Computed values

Zr-Ru-In compound Zr5Ru4In (space group P4/mmm), -1.2% axial strain in the [100] direction by HSE06 → calculated energy gap 0.00 eV
HfO4Si (space group F-43m), +2.4% axial strain in the [110] direction by DD-RSH-CAM → calculated energy gap 9.47 eV [observed: unstrained HfO4Si (amorphous): band gap = 6.0 eV]
Sn2Te3 (tin telluride) (space group R-3m), biaxially strained by +3.6% in the (0001) plane by rev-vdW-DF2 → calculated energy gap 0.00 eV
C12Br8N4S2 (space group C2/m) by HSE06+D3(BJ) → calculated energy gap 0.00 eV
BeMnS2 (beryllium manganese sulfide) (space group I-42d) by PBEsol+SOC → calculated energy gap 1.82 eV
Cd3Mg3SSe5 (space group Cm) by B3LYP → calculated energy gap 2.78 eV
Ta-Ag-Zn compound TaAg5Zn4 (space group P4/mmm) by HSE06 → calculated energy gap 0.00 eV
Br3Ca2Cl4Cs4I (space group Amm2), +1% axial strain in the [010] direction by RS-DDH (remark: doubtful: differences from other cells or methods may come from unequal k-meshes, smearings or other settings) → calculated energy gap 6.86 eV